* NaO₈Sr₆ (space group P2₁/m): r²SCAN volume per atom 16.4 A^3/atom
* Ca3Ga2Te2O12 (space group I-42d): HSE calculated bandgap 3.38 eV